Computed values

CaTiO3 [Amm2] by PBE → electron band mass 0.80 mₑ
Al₂Ga₂P₂AsSb [Cm], -0.5% biaxial strain in the (100) plane by PBEsol (remark: doubtful) → electron band mass 0.14 mₑ